First-principles data

formula	case	theory	remark	electrostatic potential step ΔV (upper minus lower vacuum) [V]
single-layer SnSe2 stacked on polar single-layer Al2Se3 with the α-In2Se3 structure	1×1/1×1 stacking, polar layer strained to match, polarization pointing toward SnSe2 on its tetrahedral side	rev-vdW-DF2	not checked against measurements; rough, as the gap is nearly or fully closed	1.325
single-layer SnS2 stacked on polar single-layer Al2Se3 with the α-In2Se3 structure	1×1 SnS2 overlayer on the sixfold side of a 1×1 polar layer strained to match it, polarization directed away from the overlayer	rev-vdW-DF2	not checked against measurements	-1.906
monolayer WSe2 on a polar monolayer of α-In2Se3-type In2S3	2×2 on √3×√3 cells, rotated by 30°, the polar layer strained to fit, the polar layer's dipole towards WSe2, which lies on its fourfold side	rev-vdW-DF2	not checked against measurements	1.495
single-layer GaS stacked on polar single-layer Ga2Te3 with the α-In2Se3 structure	(2×2)/(√3×√3)R30° supercell, polar layer strained to match, polarization pointing toward GaS on its tetrahedral side	HSE06-D3(BJ) on r²SCAN+rVV10 geometries	not checked against measurements	0.899
monolayer H-WTe2 on a polar α-In2Se3-type Ga2S3 monolayer	1×1 on 1×1 cells, the polar layer strained to fit, the polar layer's dipole towards H-WTe2, which lies on its fourfold side	rev-vdW-DF2	not checked against measurements	1.475